Simulation summary

bare α-quartz SiO2(0001), closed by siloxane bridges, gain peak (mostly the rock of CH3 bonded to N; the highest in wavenumber of 3 such) in the infrared difference spectrum (after less before, reacting groups only, field normal to the surface, 20 cm-1 line width) of the step Hf(NEtMe)4 → Hf(NEtMe)3* + NEtMe*, A_cell = 1.4 nm² by r2SCAN+rVV10 (remark: not checked against measurements; the product may have lower forms) -> IR intensity gained per cell (single-line equivalent at equal height) 5.8 km/mol